Simulation summary

a-HfO2 (6.7 OH/nm²), reaction O-H* + Ru(PhEt)(Et-chd) → O-Ru(PhEt)(Et-chd·H)* (Ru(PhEt)(Et-chd) = (1-ethyl-1,4-cyclohexadiene)(ethylbenzene)ruthenium), A = 1.19 nm² per cell by r²SCAN+rVV10 (remark: a structure isn't fully relaxed; one patch of a glass that a learned potential made) -> length of the new H-C bond in the product 1.09 Å, length of the new Ru-O bond in the product 2.13 Å